Computed values

compound  symmetry  theory  remark  result
tetragonal InGaS2  I4/mcm, #140  HSE06 + SOC  -  undoped Seebeck coefficient at 300 K in the density-of-states scattering model -107 μV K⁻¹; undoped Seebeck coefficient at 600 K in the density-of-states scattering model -98 μV K⁻¹; undoped Seebeck coefficient at 900 K in the density-of-states scattering model -91 μV K⁻¹
CuInZrSe2S  Cmcm  HSE06 + SOC  -  undoped Seebeck coefficient at 600 K in the density-of-states scattering model 525 μV K⁻¹; undoped Seebeck coefficient at 900 K in the density-of-states scattering model 336 μV K⁻¹
CdSnSbP  Cc  HSE06 + SOC  -  undoped Seebeck coefficient at 300 K in the density-of-states scattering model -940 μV K⁻¹; undoped Seebeck coefficient at 600 K in the density-of-states scattering model -479 μV K⁻¹; undoped Seebeck coefficient at 900 K in the density-of-states scattering model -312 μV K⁻¹
monoclinic Cu2HgSnSe3S  Cm, #8  r2SCAN + SOC  The undoped crystal's own electrons and holes change the coefficient by 10 μV/K or more up to 10¹⁹ per cm³ at 300 K, up to 10²⁰ at 600 K and up to 10²⁰ at 900 K, and the second set's often at heavier doping and lower temperature too. Those values, of which some even have their sign reversed, hang on the gap, and on giving electrons and holes the same relaxation time. r2SCAN can close a real gap. HSE06 gives these bands a gap of 0.40 eV  undoped Seebeck coefficient at 300 K in the density-of-states scattering model -77 μV K⁻¹; undoped Seebeck coefficient at 600 K in the density-of-states scattering model -54 μV K⁻¹; undoped Seebeck coefficient at 900 K in the density-of-states scattering model -41 μV K⁻¹